Computed values

Ba5AgZn4 (P4/mmm) by GGA-PBEsol (remark: without LO-TO splitting) -> highest zone-center phonon 104 cm-1
SrYF5 (C2/c) by PET-MAD-S 1.6 (machine-learned potential) (remark: without LO-TO splitting) -> highest zone-center phonon 470 cm-1
Ag2PuCl6 (C2/m) by PET-OMat-S (machine-learned potential) (remark: without LO-TO splitting) -> highest zone-center phonon 271 cm-1
Mn2Fe3Co2 (I4mm) by PET-OMat-S (machine-learned potential) (remark: without LO-TO splitting) -> highest zone-center phonon 279 cm-1
BaMg2Si2O7 (C2/c), +4.5% equibiaxial strain in (001), other strain components zero by GGA-PBEsol (remark: without LO-TO splitting) -> highest zone-center phonon 1016 cm-1
Ga4BAs4Sb (R3m) by PET-MAD-S 1.6 (machine-learned potential) (remark: without LO-TO splitting) -> highest zone-center phonon 620 cm-1
Pd4Ag2ZnCd (P4/mmm) by HSE06 hybrid DFT (remark: without LO-TO splitting) -> highest zone-center phonon 204 cm-1
CsZnBi (P4/nmm) by DFT-LDA (remark: without LO-TO splitting) -> highest zone-center phonon 158 cm-1
AlMnPd6 (P4/mmm) by MACE-MPA-0 (machine-learned potential) (remark: without LO-TO splitting) -> highest zone-center phonon 211 cm-1
Cs2BiSbO4 (C2) by MACE-MPA-0+D3(BJ) (machine-learned potential) (remark: doubtful: it relaxed to a cell whose proportions differ from the given one's by over 8%; without LO-TO splitting) -> highest zone-center phonon 569 cm-1
MnCo2Ni (P4/mmm) by DFT-LDA (remark: not the ground state; doubtful; without LO-TO splitting) -> highest zone-center phonon 300 cm-1
Lu4Co2Sn5 (C2/m) by MACE-MPA-0 (machine-learned potential) (remark: without LO-TO splitting) -> highest zone-center phonon 235 cm-1